Computed values

zinc aluminate spinel [Fd-3m, no. 227], +0.5% strain applied along the [110] axis by HSE06 hybrid DFT → conduction-band effective mass 0.36 m0
AgCs2Br7 [I4/mmm, no. 139] by r2SCAN meta-GGA → conduction-band effective mass 0.25 m0